Simulation summary

r²SCAN shifted to the HSE06 gap predicts that K4IrO5 [I4] has a computed absorption onset energy minus bandgap of 0.04 eV, a direct optical absorption onset E_onset at 10 μm⁻¹ of 2.60 eV, an α at 589 nm (direct transitions only) of 0.00 per μm and a η_max of an ideal 0.5 μm thick solar cell (direct transitions only) of 11.1 %.

r²SCAN+U shifted to the HSE06 gap gives FeO6RaRu [P312, trigonal] a computed absorption onset energy minus bandgap of 0.42 eV, a direct optical absorption onset E_onset at 10 μm⁻¹ of 2.39 eV, an α at 589 nm (direct transitions only) of 1.6 per μm and a η_max of an ideal 0.5 μm thick solar cell (direct transitions only) of 22.8 %.

r²SCAN shifted to the HSE06 gap predicts that Ag2FO3P [C2/c, monoclinic] has a computed absorption onset energy minus bandgap of 0.80 eV, a direct optical absorption onset E_onset at 10 μm⁻¹ of 5.63 eV, an α at 589 nm (direct transitions only) of 0.00 per μm and a η_max of an ideal 0.5 μm thick solar cell (direct transitions only) of 2.3 %.

r²SCAN+rVV10 shifted to the HSE06 gap predicts that C11H10N2O3S [P-1, triclinic] has a computed absorption onset energy minus bandgap of 0.04 eV, a direct optical absorption onset E_onset at 10 μm⁻¹ of 2.83 eV and a η_max of an ideal 0.5 μm thick solar cell (direct transitions only) of 20.2 %.

r²SCAN+rVV10 shifted to the HSE06 gap predicts that CdS [P42/mnm] has a computed absorption onset energy minus bandgap of 0.02 eV, a direct optical absorption onset E_onset at 10 μm⁻¹ of 3.52 eV, an α at 589 nm (direct transitions only) of 0.00 per μm and a η_max of an ideal 0.5 μm thick solar cell (direct transitions only) of 15.3 %.

r²SCAN+rVV10 shifted to the HSE06 gap gives Ag2AuI6Pd [P-1, triclinic] a computed absorption onset energy minus bandgap of 0.14 eV, a direct optical absorption onset E_onset at 10 μm⁻¹ of 0.66 eV, an α at 589 nm (direct transitions only) of 23 per μm and a η_max of an ideal 0.5 μm thick solar cell (direct transitions only) of 13.9 %.

r²SCAN+U shifted to the HSE06 gap gives CrO4Ta [Cmmm, orthorhombic] a computed absorption onset energy minus bandgap of 1.18 eV, a direct optical absorption onset E_onset at 10 μm⁻¹ of 4.58 eV, an α at 589 nm (direct transitions only) of 0.00 per μm and a η_max of an ideal 0.5 μm thick solar cell (direct transitions only) of 0.3 %.

r²SCAN shifted to the HSE06 gap gives Na2NiS2 [Cmc21] a computed absorption onset energy minus bandgap of 0.56 eV, a direct optical absorption onset E_onset at 10 μm⁻¹ of 3.20 eV, an α at 589 nm (direct transitions only) of 0.00 per μm and a η_max of an ideal 0.5 μm thick solar cell (direct transitions only) of 4.0 %.

r²SCAN shifted to the HSE06 gap predicts that Cl4F2IrK2 [I4/mmm, tetragonal] has a computed absorption onset energy minus bandgap of 1.04 eV, a direct optical absorption onset E_onset at 10 μm⁻¹ of 2.84 eV, an α at 589 nm (direct transitions only) of 0.45 per μm and a η_max of an ideal 0.5 μm thick solar cell (direct transitions only) of 4.8 %.

r²SCAN+U shifted to the HSE06 gap gives CeHg2Co3F12 [C2/m] a computed absorption onset energy minus bandgap of 0.28 eV, a direct optical absorption onset E_onset at 10 μm⁻¹ of 2.34 eV, an α at 589 nm (direct transitions only) of 5.8 per μm and a η_max of an ideal 0.5 μm thick solar cell (direct transitions only) of 24.5 %.

r²SCAN shifted to the HSE06 gap gives Ag2GeNiS4 [P1, triclinic] a computed absorption onset energy minus bandgap of 0.23 eV, a direct optical absorption onset E_onset at 10 μm⁻¹ of 2.27 eV, an α at 589 nm (direct transitions only) of 3.0 per μm and a η_max of an ideal 0.5 μm thick solar cell (direct transitions only) of 20.8 %.

r²SCAN+rVV10 shifted to the HSE06 gap gives P2S6Sn2 [R-3, rhombohedral] a computed absorption onset energy minus bandgap of 0.42 eV, a direct optical absorption onset E_onset at 10 μm⁻¹ of 2.61 eV, an α at 589 nm (direct transitions only) of 0.00 per μm and a η_max of an ideal 0.5 μm thick solar cell (direct transitions only) of 10.8 %.

r²SCAN shifted to the HSE06 gap + SOC gives defect chalcopyrite Ga2HgTe4 a computed absorption onset energy minus bandgap of 0.14 eV, a direct optical absorption onset E_onset at 10 μm⁻¹ of 2.22 eV, an α at 589 nm (direct transitions only) of 6.3 per μm and a η_max of an ideal 0.5 μm thick solar cell (direct transitions only) of 28.5 %.

r²SCAN+U shifted to the HSE06 gap predicts that NaLi2TiCl6 [P1] has a computed absorption onset energy minus bandgap of 0.17 eV, a direct optical absorption onset E_onset at 10 μm⁻¹ of 4.61 eV, an α at 589 nm (direct transitions only) of 0.00 per μm and a η_max of an ideal 0.5 μm thick solar cell (direct transitions only) of 1.9 %.

r²SCAN+rVV10 shifted to the HSE06 gap gives Cs2PbSeTe [P2_1/m, monoclinic] a computed absorption onset energy minus bandgap of 0.28 eV, a direct optical absorption onset E_onset at 10 μm⁻¹ of 2.50 eV, an α at 589 nm (direct transitions only) of 7.0 per μm and a η_max of an ideal 0.5 μm thick solar cell (direct transitions only) of 20.1 %.

r²SCAN+U shifted to the HSE06 gap gives Li2FeV(P2O7)2 [P1] a computed absorption onset energy minus bandgap of 0.13 eV, a direct optical absorption onset E_onset at 10 μm⁻¹ of 4.55 eV, an α at 589 nm (direct transitions only) of 0.00 per μm and a η_max of an ideal 0.5 μm thick solar cell (direct transitions only) of 6.1 %.